Calculated properties

compound & space group & case & functional & remark & result \\
\hline
CoNi2Pd2 & R3m & on the lattice of CoNi2Cu2 & AM05 & - & electronic DOS in a window of about ±0.2 eV centered on the Fermi energy 1.113 states/eV per atom; spin polarisation in the vicinity of the Fermi level -63.35 %; largest local spin magnetic moment μ$_{spin}$ 1.700 Bohr magnetons \\
Pd$_{5}$CoGe$_{3}$ (palladium cobalt germanide) & Amm2, #38 & - & PBEsol & - & electronic DOS in a window of about ±0.2 eV centered on the Fermi energy 0.500 states/eV per atom \\
TiSnSe$_{4}$ (titanium tin selenide) & - & two-dimensional (2D) nanosheet, in-plane ε$_{xx}$ = ε$_{yy}$ = -1.6% & PBE & doubtful & electronic DOS in a window of about ±0.2 eV centered on the Fermi energy 0.215 states/eV per atom \\
NiO & Fm-3m & -2.4% biaxial strain in the (001) plane & PBE+U & doubtful & electronic DOS in a window of about ±0.2 eV centered on the Fermi energy 0.339 states/eV per atom; mean Fermi velocity ⟨v$_{F}$⟩ 3.853 10⁵ m/s \\